Calculated properties

Within HSE06 on r2SCAN geometries, an O atom (bonded to 1 In and 2 Ga; 3.10 Å from the defect) at interstitial H (charge -1; as H on metal; nearest metals In at 1.7 Å, Ga at 3.1 Å, Ga at 3.5 Å, Zn at 3.7 Å and Ga at 3.7 Å) in a-InGaZnO4 (low density, 5.24 g/cc) (remark: such values missed their lab check; a learned potential made the glass; usually not the lowest form at this charge) is found to have a quadrupole coupling C_Q of ¹⁷O of 6.78 MHz.
Within r2SCAN, an O atom (bonded to 2 In and 1 Ga; 3.16 Å from the defect) at an O vacancy holding one H (charge -1; as H on metal; the missing O was bonded to 1 In and 2 Ga; nearest metals Ga at 2.0 Å, In at 2.1 Å, Ga at 2.2 Å, Ga at 2.6 Å and Ga at 3.4 Å) in amorphous In-Ga-Zn oxide (In:Ga:Zn = 2:3:1) (remark: such values missed their lab check; a learned potential made the glass; it may ionize in a larger cell; metals trap two of the electrons, and in HSE06 such forms are almost never as stable as charge +1) is found to have a quadrupole coupling C_Q of ¹⁷O of 4.70 MHz and a field-gradient asymmetry η of 0.42.
An O atom (bonded to 2 In, 1 Ga and 1 Zn at 1.90 to 2.40 Å) in a-InGaZnO (In:Ga:Zn = 2:1:1) (undefected host, quenched structure no. 7) was studied in r2SCAN (remark: such values missed their lab check; a learned potential made the glass), where its quadrupole coupling C_Q of ¹⁷O equals 2.90 MHz and its field-gradient asymmetry η equals 0.64.
An O atom (bonded to 1 In and 2 Ga; 3.09 Å from the defect) at an O vacancy (charge 0; the missing O was bonded to 2 Ga and 1 Zn; nearest metals Ga at 1.5 Å, Ga at 1.6 Å, Zn at 2.1 Å, Zn at 3.4 Å and Ga at 3.5 Å) in a-InGaZnO (In:Ga:Zn = 1:2:1) was studied in r2SCAN (remark: such values missed their lab check; a learned potential made the glass), where its quadrupole coupling C_Q of ¹⁷O equals 5.30 MHz and its field-gradient asymmetry η equals 0.51.
An O atom (bonded to 4 In; 3.93 Å from the defect) at interstitial H (charge -1; as H on metal; nearest metals In at 1.9 Å, In at 2.0 Å, In at 2.8 Å, In at 2.8 Å and In at 3.3 Å) in glassy In2O3 was studied in LAK on r2SCAN geometries (remark: such values missed their lab check; a learned potential made the glass; usually not the lowest form at this charge; the sign means little, as η is near 1), where its quadrupole coupling C_Q of ¹⁷O equals -1.30 MHz.
Within HSE06 on r2SCAN geometries, an O atom (bonded to 2 Ga and 2 Zn at 1.84 to 2.42 Å) in amorphous gallium zinc oxide with an atomic Ga:Zn ratio of 1:2 (undefected host, quenched structure no. 1) (remark: such values missed their lab check; a learned potential made the glass) is found to have a quadrupole coupling C_Q of ¹⁷O of 4.71 MHz.
Within r2SCAN, an O atom (bonded to 2 In, 1 Ga and 1 Zn; 2.45 Å from the defect) at an O vacancy holding one H (charge +1; as H on metal; the missing O was bonded to 1 In, 1 Ga and 2 Zn; nearest metals Zn at 1.6 Å, In at 2.0 Å, Ga at 2.5 Å, Zn at 3.1 Å and Zn at 3.3 Å) in a-InGaZnO (In:Ga:Zn = 1:1:2) (remark: such values missed their lab check; a learned potential made the glass; includes a lasting rearrangement of the glass) is found to have a quadrupole coupling C_Q of ¹⁷O of -2.89 MHz and a field-gradient asymmetry η of 0.41.
Within r2SCAN, an O atom (bonded to 3 In and 1 Ga at 1.95 to 2.27 Å) in a-InGaZnO (In:Ga:Zn = 3:1:2) (undefected host, quenched structure no. 7) (remark: such values missed their lab check; a learned potential made the glass) is found to have a quadrupole coupling C_Q of ¹⁷O of 3.29 MHz and a field-gradient asymmetry η of 0.88.
An O atom (bonded to 2 Ga and 2 Zn; 3.24 Å from the defect) at interstitial H (charge -1; as a hydroxyl; nearest metals Zn at 2.5 Å, Zn at 2.5 Å, Zn at 2.6 Å, Zn at 2.8 Å and Zn at 3.0 Å) in a-InGaZnO (In:Ga:Zn = 1:3:6) was studied in HSE06 on r2SCAN geometries (remark: such values missed their lab check; a learned potential made the glass; it may ionize in a larger cell; metals trap two of the electrons, and in HSE06 such forms are almost never as stable as charge +1), where its quadrupole coupling C_Q of ¹⁷O equals 4.33 MHz.
Within r2SCAN, an O atom (bonded to 1 In and 2 Ga; 3.68 Å from the defect) at an O vacancy (charge +2; the missing O was bonded to 1 In, 1 Ga and 1 Zn; nearest metals In at 2.4 Å, Zn at 2.4 Å, Ga at 3.2 Å, Ga at 3.3 Å and In at 3.4 Å) in a-InGaZnO (In:Ga:Zn = 1:3:2) (remark: such values missed their lab check; a learned potential made the glass; includes a lasting rearrangement of the glass) is found to have a quadrupole coupling C_Q of ¹⁷O of 5.89 MHz and a field-gradient asymmetry η of 0.33.
An O atom (bonded to 1 In, 1 Ga and 2 Zn; 3.64 Å from the defect) at interstitial H (charge -1; as H on metal; nearest metals Zn at 1.9 Å, In at 1.9 Å, In at 2.1 Å, In at 3.2 Å and In at 3.3 Å) in amorphous In-Ga-Zn oxide (In:Ga:Zn = 2:2:1) was studied in HSE06 on r2SCAN geometries (remark: such values missed their lab check; a learned potential made the glass; usually not the lowest form at this charge), where its quadrupole coupling C_Q of ¹⁷O equals 4.49 MHz.
Within r2SCAN, an O atom (bonded to 2 In and 1 Ga; to 3 In and 1 Ga without the defect; 3.80 Å from the defect) at interstitial H (charge -1; as a hydroxyl; nearest metals Ga at 2.5 Å, Ga at 2.5 Å, Ga at 2.5 Å, In at 2.5 Å and Ga at 3.1 Å) in amorphous indium gallium oxide with an atomic In:Ga ratio of 1:1 (remark: such values missed their lab check; a learned potential made the glass; metals trap two of the electrons, and in HSE06 such forms are almost never as stable as charge +1; includes a lasting rearrangement of the glass) is found to have a quadrupole coupling C_Q of ¹⁷O of 3.65 MHz and a field-gradient asymmetry η of 0.77.
Within LAK on r2SCAN geometries, an O atom (bonded to 2 In and 2 Zn at 2.02 to 2.18 Å) in amorphous indium zinc oxide with an atomic In:Zn ratio of 1:1 (undefected host, quenched structure no. 4) (remark: such values missed their lab check; a learned potential made the glass) is found to have a quadrupole coupling C_Q of ¹⁷O of -2.17 MHz.
An O atom (bonded to 4 In; 3.23 Å from the defect) at an O vacancy (charge +2; the missing O was bonded to 2 In, 1 Ga and 1 Zn; nearest metals Zn at 2.0 Å, In at 2.3 Å, In at 2.4 Å, Ga at 2.5 Å and Ga at 2.7 Å) in a-InGaZnO (In:Ga:Zn = 4:2:3) was studied in r2SCAN (remark: such values missed their lab check; a learned potential made the glass), where its quadrupole coupling C_Q of ¹⁷O equals 3.56 MHz and its field-gradient asymmetry η equals 0.35.
Within HSE06 on r2SCAN geometries, an O atom (bonded to 4 Zn; 2.82 Å from the defect) at an O vacancy (charge 0; the missing O was bonded to 1 In, 1 Ga and 2 Zn; nearest metals Ga at 1.6 Å, Zn at 1.7 Å, In at 2.4 Å, Zn at 2.6 Å and Zn at 3.3 Å) in a-InGaZnO (In:Ga:Zn = 1:1:4) (remark: such values missed their lab check; a learned potential made the glass) is found to have a quadrupole coupling C_Q of ¹⁷O of -2.76 MHz.
An O atom (bonded to 3 Ga; 2.17 Å from the defect) at an O vacancy holding one H (charge +1; as H on metal; the missing O was bonded to 4 Ga; nearest metals Ga at 1.8 Å, Ga at 2.1 Å, Ga at 2.2 Å, Ga at 2.3 Å and Ga at 3.4 Å) in glassy Ga2O3 was studied in HSE06 on r2SCAN geometries (remark: such values missed their lab check; a learned potential made the glass), where its quadrupole coupling C_Q of ¹⁷O equals 5.23 MHz.